When Cu₂Pb₃SrO₄F₄ (No. 38) is calculated with hybrid DFT (HSE06) (remark: doubtful: it includes the strain energy of another functional's geometry), the ΔE_mix vs. I4/mmm Sr₂CuO₂F₂ and I4/mmm Pb₂CuO₂F₂ is -3.297 meV atom⁻¹.